Calculated properties

GFN1-xTB (tight binding) predicts that orthorhombic SiGe9 [Imm2] (-1% (100) biaxial strain) has a volume of 23.8 Å³ per atom. DFT (PBEsol) gives CoGe [Pnma] a volume of 12.7 Å³ per atom. rVV10 gives orthorhombic AlB2As3 [Amm2] a volume of 21.5 Å³ per atom. DFT-LDA predicts that trigonal PtOS [P3m1] has a volume of 13.4 Å³ per atom.